First-principles data

r2SCAN predicts that orthorhombic zirconium zinc oxide Zr4ZnO2(130) (space group Cmcm, no. 63) has a WF of 3.51 eV.